Within rVV10, TiSn2S2Se4 [P-3m1, No. 164] is found to have a bulk modulus B0 of 35 GPa.
In3AlGaBAs6 [Cm, No. 8] was studied in PET-OMat-S+D3(BJ) (machine-learned potential), where its bulk modulus B0 equals 65 GPa.
Within PBEsol, InAl4N5 [Imm2] is found to have a bulk modulus B0 of 186 GPa.
Ag5Zn3Y2Ba2 [P1, No. 1] was studied in PET-OMat-S (machine-learned potential), where its bulk modulus B0 equals 42 GPa.
zircon-type VYO4 was studied in r²SCAN, where its bulk modulus B0 equals 141 GPa. Experiment gives it a bulk modulus of 138 GPa.
Within BEEF-vdW, Sc4Ni3Mg [Im-3m, No. 229] is found to have a bulk modulus B0 of 84 GPa.
Within PBEsol, Hg4CdSe2Te3 [I-4m2, No. 119] is found to have a bulk modulus B0 of 45 GPa.
Within PET-OMat-S (machine-learned potential), CuNbTi [P4/nmm, No. 129] is found to have a bulk modulus B0 of 135 GPa.
MgZn5S2Se4 [Cm] was studied in MACE-MPA-0 (machine-learned potential), where its bulk modulus B0 equals 59 GPa.
Within PET-MAD-S 1.6 (machine-learned potential), GaIn4Sb3As2 [R3m, No. 160] is found to have a bulk modulus B0 of 48 GPa.
MgSiAsP [I212121, No. 24] was studied in r²SCAN, where its bulk modulus B0 equals 73 GPa.
Nb2SSe3 [P3m1, No. 156] was studied in rVV10, where its bulk modulus B0 equals 48 GPa.
Ti2V3CN4 [P-6m2] was studied in r²SCAN, where its bulk modulus B0 equals 301 GPa.
AgTeF6 [Fm-3m, No. 225] was studied in PET-MAD-S 1.6 (machine-learned potential), where its bulk modulus B0 equals 41 GPa.
Rb3NbO4 [I4/mmm] was studied in r²SCAN, where its bulk modulus B0 equals 63 GPa.
Within PET-OMat-S (machine-learned potential), Y2ZnGeO6 [R-3, No. 148] is found to have a bulk modulus B0 of 124 GPa.
Within MACE-MPA-0 (machine-learned potential), Sn4GaZnRu6 [P6/mmm, No. 191] is found to have a bulk modulus B0 of 133 GPa.
Within PBEsol, SrPbCdO2Br2 [Cm] is found to have a bulk modulus B0 of 40 GPa.
Within MACE-MPA-0 (machine-learned potential), SnSr2Ba3S6 [C2, No. 5] is found to have a bulk modulus B0 of 38 GPa.
Within HSEsol, NiCrV4 [P4/mmm, No. 123] is found to have a bulk modulus B0 of 244 GPa.
Hg8S6TeSe [Pm, No. 6] was studied in PBEsol, where its bulk modulus B0 equals 56 GPa.
In2Mg2BrCl5 [I4/mmm, No. 139] was studied in GAM, where its bulk modulus B0 equals 31 GPa.
Within LDA, RuMoTi2 [Fm-3m, No. 225] is found to have a bulk modulus B0 of 223 GPa.
Within LDA, CdZnGeSe4 [I-4, No. 82] is found to have a bulk modulus B0 of 39 GPa.